Crystal & Space group & System & Functional & Remark & Result \\
\hline
Gd-doped wurtzite Al$_{0.75}$Sc$_{0.25}$N with Gd on 2.08% of cation sites & - & stress-free, single Al$_{35}$Sc$_{12}$GdN$_{48}$ special quasirandom structure, lowest-barrier path found without constraints for polarization reversal in 48 formula units & DFT (r2SCAN) & not checked against measurements & switching barrier 72.5 meV per formula unit \\
4H-SiC & P63mc & interstitial N next to interstitial O, 4H polytype, charge +2, spin 1/2, about Cs symmetry, nucleus: C with 1 N at 1.43 Å, 1 O at 1.43 Å and 2 Si at 1.90 Å, 1.43 Å from the atom with the most spin & hybrid DFT (HSE06) & - & principal ¹³C hyperfine value (smallest in size) 12.3 MHz; principal ¹³C hyperfine value (middle in size) -23.1 MHz; principal ¹³C hyperfine value (largest in size) -26.0 MHz; core-polarization part of the isotropic ¹³C hyperfine coupling -12.1 MHz \\
MoSe$_2$ (bottom)/H-WSTe (top) bilayer with AbA CaC stacking and S-W-Te planes in ascending order & - & site order bottom to top, uppercase = anion, coherently strained layers & optB86b-vdW & not checked against measurements & valence band maximum relative to the vacuum above -3.824 eV; conduction band minimum relative to the vacuum above -3.223 eV \\
w-AlN with 8.33% In on the cation sublattice, ordered as complete columns parallel to c & - & fully relaxed Al$_{44}$In$_4$N$_{48}$ supercell, single-domain & r2SCAN+rVV10 & - & clamped-ion piezoelectric constant e33 -0.47 C/m²; internal-strain part of the piezoelectric constant e33 1.91 C/m²; clamped-ion elastic constant C33 464 GPa \\
LaI$_2$ & I4/mmm & crystal structure from r2SCAN & DFT (r2SCAN) & without dispersion, so weakly bound layers or chains may lie too far apart & mean Fermi velocity 4.76 ×10⁵ m/s \\
OH/CoSi$_2$(111) (Si termination, SiCl precoverage 5.4 nm⁻²) & - & slab cell with a surface area of 1.12 nm² & RPBE//rev-vdW-DF2 & the same calculation in rev-vdW-DF2 missed its lab check on clean surfaces & formation energy (against H2O(g) and H2(g)) -0.36 eV; change in adsorption energy from the clean surface (positive if weaker) 0.03 eV \\
the gas-phase dissociative electron attachment e⁻ + GaCl(NH3) → Ga(NH3) + Cl⁻ & - & - & ωB97M-V//ωB97X-D3(BJ) & not checked against measurements & thermochemical threshold energy at 0 K 1.23 eV \\
polar orthorhombic (Pca21) HfO$_2$ with Y on 6.25% of the cation sites and compensating vacancies on 1.56% of the O sites & - & (001) film, equibiaxial strain -1%, one SQS realization, cell contents Hf$_{30}$Y$_2$O$_{63}$ & HSE06 on r2SCAN+rVV10 geometries & not checked against measurements & calculated band gap (counting any defect levels) 4.94 eV \\
orthorhombic Pca2₁ ZrO$_2$ & - & single-domain (001) epitaxial film at 0% in-plane biaxial strain, 1 ∥ long axis, 3 ∥ polarization defined relative to the fluorite phase & DFT (r2SCAN) & not checked against measurements & piezoelectric constant e33 -1.49 C/m²; piezoelectric constant e31 -1.94 C/m²; piezoelectric constant e32 -1.91 C/m²; piezoelectric constant e15 -0.31 C/m²; piezoelectric constant e24 0.74 C/m² \\
non-polar orthorhombic (Pbcn) Hf0.5Zr0.5O2 with Lu on 3.12% of the cation sites and Ta on 3.12% of the cation sites & - & stress-free, one quasi-random Hf15Zr15LuTaO64 cell & DFT (PBEsol) & not checked against measurements & energy relative to the polar Pca21 phase 79.4 meV per formula unit \\
Sc-doped layered hexagonal GaN (16.7% of cation sites, layers held flat) & - & film constrained in plane to the (0001) net of the wurtzite phase, equibiaxial strain +2%, alloy modeled by one Ga$_{40}$Sc$_8$N$_{48}$ SQS & DFT (PBEsol) & the same calculation in HSE06 missed its lab check & calculated band gap (counting any defect levels) 1.69 eV \\
monoclinic HfO2 & P21/c & interstitial Hf, charge +2, atom: Hf with 7 O at 2.11 to 2.47 Å and 2 Hf at 2.55 to 2.78 Å, part of the defect & r2SCAN ΔSCF & such values missed their lab check, which had only other elements; the frozen core may make Hf's shifts 10 to 20% too large & core-level Hf 4f binding-energy shift (relative to the perfect crystal) -1.46 eV; initial-state part of the Hf 4f shift (relative to the perfect crystal) -0.84 eV; final-state (screening) part of the Hf 4f shift (relative to the perfect crystal) -0.62 eV \\
scission of surface-bound Ti(HI)(NH)I$_2$ into surface-bound Ti(NH)I$_2$ and HI on the N/Ti termination of TiN(100) & - & - & harmonic transition-state theory on RPBE//rev-vdW-DF2 & - & log10 of the forward rate constant in s⁻¹ (200 °C) 13.0; log10 of the forward rate constant in s⁻¹ (300 °C) 12.9; log10 of the forward rate constant in s⁻¹ (400 °C) 12.8; log10 of the backward rate constant in s⁻¹ (300 °C, per site at unit coverages) 10.9 \\
initially bare Ru(0001), after adsorbing 11.9 F per nm² & - & removal of one surface atom as RuF5(g), 0.76 nm² cell & rev-vdW-DF2//r2SCAN+rVV10 & not checked against measurements; an upper bound & removal energy (at the easiest site found, with any ligands taken from the surface) 6.10 eV \\
an O vacancy in amorphous In-Ga-Zn oxide (In:Ga:Zn = 5:1:3) & - & mean over sites & DFT (r2SCAN) & a learned potential made the glass; not checked against measurements & lowest single-hop barrier (charge +2, the vacancy moves) 0.64 eV \\
reaction CH$_3$CH(CH$_3$)C(CH$_3$)CH$_3$* → CH$_3$C(CH$_3$)C(CH$_3$)CH$_3$* + H* on Ru/Si-terminated CsCl-type RuSi(110) & - & - & optB88-vdW//rev-vdW-DF2 & the same calculation in rev-vdW-DF2 missed its lab check & activation barrier from the adsorbed reactant 0.44 eV \\